First-principles data

compound  symmetry  system  theory  remark  result
SnMgK₂Te₄  #121  -  DFT-HSE06  -  formation enthalpy -0.87 eV per atom
Sc4BBi2  I4/mmm  -  SevenNet-l3i5 (machine-learned potential)  -  V/N 23.3 Å³ per atom
VHf₃N  #63  -  SevenNet-0 (machine-learned potential)  -  Voigt–Reuss–Hill shear modulus 32.55 GPa; E_Hill 90.57 GPa; frequency of the highest optical mode at Γ in the computed cell 455.0 cm⁻¹; Poisson's ratio νH in the Hill approximation 0.391; longitudinal wave velocity of the polycrystalline aggregate 3.905 km s⁻¹; transverse wave speed cT in a polycrystalline solid 1.649 km s⁻¹
MoNbS₂Se₂  #187  neutral S antisite on the Mo site, supercell of 24 atoms  vdW-DF-C09  -  DOS within ~0.4 eV of EF 0.534 states/eV per atom
CaRhN  P4/mmm  F substituting for N, 1 in 8  r2SCAN+rVV10  -  substitution energy -1.60 eV
GaAgSTe  #9  Ge-on-Ga substitution, 1/8 substitution  DFT-r2SCAN  -  theoretical largest gap near EF 0.406 eV; theoretical energy gap between occupied and unoccupied states 0.000 eV
Sn₂TaSe₆  #12  ultrathin sheet, 2 layers thick  r2SCAN+D3(BJ)  -  energy of cleavage 0.32 J/m^2
Ta3TiC3Si  Cm  -  OFR2  -  DOS within ~0.4 eV of EF 0.325 states/eV per atom
YIrSi3  I4mm  (100) surface, 8.3 Å film  DFT-PBEsol  -  DOS within ~0.2 eV of EF 0.401 states/eV per atom
Sr₅SSe₄(1 0 0) surface  #139  8.7 Å thick layer  DFT-PBEsol  -  ionization energy 4.15 eV
ZrTiO4  -  (110) film, about 7 Å thick ({100} on the underlying tetragonal axes)  HSEsol  -  ionization energy 8.65 eV
Mo₃NbS₃Se₅  #8  Bi-on-Se substitution (site 3 of 5), 1/10 substitution  r2SCAN+D3(BJ)+SOC  -  DOS within ~0.4 eV of EF 0.409 states/eV per atom
gamma-Ti3O5  C2/c  Rh substituting for Ti (site 1 of 2), 1 in 12  DFT-PBEsol  -  substitution energy 5.10 eV
AlIn₂  #15  -  DFT-r2SCAN  -  DOS within ~0.2 eV of EF 0.415 states/eV per atom
Bi₂PdRuHf₂  #43  -  rev-vdW-DF2  -  theoretical largest gap near EF 0.277 eV; theoretical energy gap between occupied and unoccupied states 0.277 eV
HfTi3CrC5  R3m  -  DFT-PBEsol  -  DOS within ~0.4 eV of EF 0.384 states/eV per atom
Ga₂Cu₃Y  #65  neutral Ga monovacancy, supercell of 36 atoms  DFT-PBEsol  -  DOS within ~0.4 eV of EF 0.409 states/eV per atom
Ta3MoN4  P2/m  As substituting for N (next to 1 Mo and 5 Ta), 1 in 16  MS-PBEl  -  DOS within ~0.4 eV of EF 0.331 states/eV per atom
gold  #229  substitutional Ge, 1/32 substitution  optPBE-vdW  -  DOS within ~0.4 eV of EF 0.304 states/eV per atom
CoZr₂Si₂(0 1 0) surface  #12  5.8 Å thick layer  DFT-PBEsol  -  workfunction 4.10 eV
Ru₂Co₃Rh₃  #10  -  BEEF-vdW  -  magnetic moment per atom 0.59 μ_B/atom
Pb₂Mg₂Cs₄AsP₃  #42  -  DFT-PBEsol  -  formation enthalpy -0.36 eV per atom
Zn₄Sc₅La(1 1 0) surface  #123  7.0 Å thick layer  DFT-PBEsol  -  workfunction 3.64 eV
rock-salt TaC  Fm-3m  Bi substituting for Ta, 1 in 27  BLYP  doubtful: it includes the strain energy of another functional's geometry  substitution energy 7.37 eV